Calculated properties

According to r2SCAN+rVV10, a freestanding Hf0.5Zr0.5O2 membrane with (-111) faces and 6 cation layers, derived from the monoclinic P21/c polymorph (Hf and Zr in alternate planes, bare, doped with 2 N for O and 1 O vacancy per 44 Å² cell, dopants in the outermost cation layer) (remark: not checked against measurements) has a mean change on doping in the bond vectors of cation layer 1 (counted from the face near the dopants) of 0.41 Å, a mean change on doping in the bond vectors of cation layer 2 (counted from the face near the dopants) of 0.07 Å, a mean change on doping in the bond vectors of cation layer 3 (counted from the face near the dopants) of 0.02 Å, a mean change on doping in the bond vectors of cation layer 4 (counted from the face near the dopants) of 0.01 Å, a mean change on doping in the bond vectors of cation layer 5 (counted from the face near the dopants) of 0.00 Å and a mean change on doping in the bond vectors of cation layer 6 (counted from the face near the dopants) of 0.00 Å. At the r2SCAN+rVV10 level, an unsupported 6-cation-layer (010) slab cleaved from ferroelectric o-HfO2 (Pca21) (polar axis c, 2×1 cell, bare, doped with 1 La for Hf and 1 interstitial H per 53 Å² cell, dopants in the second cation layer at the face with the higher vacuum level before doping) (remark: not checked against measurements) shows a mean change on doping in the bond vectors of cation layer 1 (counted from the face with the higher vacuum level before doping) of 0.18 Å, a mean change on doping in the bond vectors of cation layer 2 (counted from the face with the higher vacuum level before doping) of 0.19 Å, a mean change on doping in the bond vectors of cation layer 3 (counted from the face with the higher vacuum level before doping) of 0.09 Å, a mean change on doping in the bond vectors of cation layer 4 (counted from the face with the higher vacuum level before doping) of 0.03 Å, a mean change on doping in the bond vectors of cation layer 5 (counted from the face with the higher vacuum level before doping) of 0.02 Å and a mean change on doping in the bond vectors of cation layer 6 (counted from the face with the higher vacuum level before doping) of 0.01 Å. According to r2SCAN+rVV10, a freestanding HfO2 membrane with (001) faces and 6 cation layers, derived from the monoclinic P21/c polymorph (2×1 cell, bare, doped with 1 Nb for Hf and 1 N for O per 53 Å² cell, dopants in the middle layers) (remark: not checked against measurements) has a mean change on doping in the bond vectors of cation layer 1 (counted from the surface, mean of both faces) of 0.01 Å, a mean change on doping in the bond vectors of cation layer 2 (counted from the surface, mean of both faces) of 0.02 Å and a mean change on doping in the bond vectors of cation layer 3 (counted from the surface, mean of both faces) of 0.06 Å. At the r2SCAN+rVV10 level, a vacuum-separated ZrO2 (101) slab containing 6 cation planes and constructed from the tetragonal structure (space group P42/nmc) (indexed on a 3.6 × 3.6 × 5.2 Å cell, with 2 H2O taken up on each face, doped with 2 N for O and 1 O vacancy per 45 Å² cell, dopants in the outermost cation layer) (remark: not checked against measurements) shows a mean change on doping in the bond vectors of cation layer 1 (counted from the face near the dopants) of 0.37 Å, a mean change on doping in the bond vectors of cation layer 2 (counted from the face near the dopants) of 0.11 Å, a mean change on doping in the bond vectors of cation layer 3 (counted from the face near the dopants) of 0.03 Å, a mean change on doping in the bond vectors of cation layer 4 (counted from the face near the dopants) of 0.01 Å, a mean change on doping in the bond vectors of cation layer 5 (counted from the face near the dopants) of 0.01 Å and a mean change on doping in the bond vectors of cation layer 6 (counted from the face near the dopants) of 0.02 Å. At the r2SCAN+rVV10 level, a free-standing (-111) film of 6 cation layers cut from monoclinic (P21/c) HfO2 (with 2 H2O taken up on each face, doped with 1 Si for Hf per 44 Å² cell, dopants in the second cation layer) (remark: not checked against measurements) shows a mean change on doping in the bond vectors of cation layer 1 (counted from the face near the dopants) of 0.31 Å, a mean change on doping in the bond vectors of cation layer 2 (counted from the face near the dopants) of 0.63 Å, a mean change on doping in the bond vectors of cation layer 3 (counted from the face near the dopants) of 0.14 Å, a mean change on doping in the bond vectors of cation layer 4 (counted from the face near the dopants) of 0.06 Å, a mean change on doping in the bond vectors of cation layer 5 (counted from the face near the dopants) of 0.02 Å and a mean change on doping in the bond vectors of cation layer 6 (counted from the face near the dopants) of 0.01 Å. According to r2SCAN+rVV10, a free-standing (001) film of 6 cation layers cut from polar orthorhombic (Pca21) ZrO2 (polar axis c, 1×2 cell, with 2 × (OH⁻ added on the positive face and H⁺ added on the negative face), doped with 2 Sm for Zr and 1 O vacancy per 53 Å² cell, dopants in the outermost cation layer at the polarization's negative face) (remark: not checked against measurements) has a mean change on doping in the bond vectors of cation layer 1 (counted from the polarization's positive face) of 0.01 Å, a mean change on doping in the bond vectors of cation layer 2 (counted from the polarization's positive face) of 0.01 Å, a mean change on doping in the bond vectors of cation layer 3 (counted from the polarization's positive face) of 0.02 Å, a mean change on doping in the bond vectors of cation layer 4 (counted from the polarization's positive face) of 0.07 Å, a mean change on doping in the bond vectors of cation layer 5 (counted from the polarization's positive face) of 0.23 Å and a mean change on doping in the bond vectors of cation layer 6 (counted from the polarization's positive face) of 0.77 Å. According to r2SCAN+rVV10, a freestanding Hf0.5Zr0.5O2 membrane with (-111) faces and 6 cation layers, derived from the monoclinic P21/c polymorph (Hf and Zr in alternate planes, bare, doped with 1 Ge for Hf per 44 Å² cell, dopants in the outermost cation layer) (remark: not checked against measurements) has a mean change on doping in the bond vectors of cation layer 1 (counted from the face near the dopants) of 0.54 Å, a mean change on doping in the bond vectors of cation layer 2 (counted from the face near the dopants) of 0.19 Å, a mean change on doping in the bond vectors of cation layer 3 (counted from the face near the dopants) of 0.07 Å, a mean change on doping in the bond vectors of cation layer 4 (counted from the face near the dopants) of 0.03 Å, a mean change on doping in the bond vectors of cation layer 5 (counted from the face near the dopants) of 0.01 Å and a mean change on doping in the bond vectors of cation layer 6 (counted from the face near the dopants) of 0.01 Å. According to r2SCAN+rVV10, a freestanding HfO2 membrane with (-111) faces and 6 cation layers, derived from the monoclinic P21/c polymorph (bare, doped with 2 Sc for Hf and 1 O vacancy per 44 Å² cell, dopants in the outermost cation layer) (remark: not checked against measurements) has a mean change on doping in the bond vectors of cation layer 1 (counted from the face near the dopants) of 0.37 Å, a mean change on doping in the bond vectors of cation layer 2 (counted from the face near the dopants) of 0.06 Å, a mean change on doping in the bond vectors of cation layer 3 (counted from the face near the dopants) of 0.02 Å, a mean change on doping in the bond vectors of cation layer 4 (counted from the face near the dopants) of 0.01 Å, a mean change on doping in the bond vectors of cation layer 5 (counted from the face near the dopants) of 0.01 Å and a mean change on doping in the bond vectors of cation layer 6 (counted from the face near the dopants) of 0.01 Å. According to r2SCAN+rVV10, a freestanding Hf0.5Zr0.5O2 membrane with (-111) faces and 6 cation layers, derived from the monoclinic P21/c polymorph (Hf and Zr in alternate planes, bare, doped with 2 In for Hf and 1 O vacancy per 44 Å² cell, dopants in the second cation layer) (remark: not checked against measurements; includes a move of the O vacancy to the surface) has a mean change on doping in the bond vectors of cation layer 1 (counted from the face near the dopants) of 0.81 Å, a mean change on doping in the bond vectors of cation layer 2 (counted from the face near the dopants) of 0.37 Å, a mean change on doping in the bond vectors of cation layer 3 (counted from the face near the dopants) of 0.16 Å, a mean change on doping in the bond vectors of cation layer 4 (counted from the face near the dopants) of 0.08 Å, a mean change on doping in the bond vectors of cation layer 5 (counted from the face near the dopants) of 0.04 Å and a mean change on doping in the bond vectors of cation layer 6 (counted from the face near the dopants) of 0.02 Å. According to r2SCAN+rVV10, an unsupported 6-cation-layer (100) slab cleaved from ferroelectric o-Hf0.5Zr0.5O2 (Pca21) (polar axis c, Hf and Zr in alternate planes, 1×2 cell, bare, doped with 1 Si for Hf per 51 Å² cell, dopants in the middle layers) (remark: not checked against measurements; includes the doped film's leaving its phase) has a mean change on doping in the bond vectors of cation layer 1 (counted from the face with the higher vacuum level before doping) of 0.33 Å, a mean change on doping in the bond vectors of cation layer 2 (counted from the face with the higher vacuum level before doping) of 0.39 Å, a mean change on doping in the bond vectors of cation layer 3 (counted from the face with the higher vacuum level before doping) of 0.43 Å, a mean change on doping in the bond vectors of cation layer 4 (counted from the face with the higher vacuum level before doping) of 0.46 Å, a mean change on doping in the bond vectors of cation layer 5 (counted from the face with the higher vacuum level before doping) of 0.53 Å and a mean change on doping in the bond vectors of cation layer 6 (counted from the face with the higher vacuum level before doping) of 0.31 Å.